formula, symmetry, system, functional, work function φ [eV]
NiAs-type AlAs (11-20) surface, #194, film thickness 9.4 Å, PBE+D3(BJ), 5.06